SiGeBi₂Te₆ (P31m) by B1WC -> calculated bandgap 1.2 eV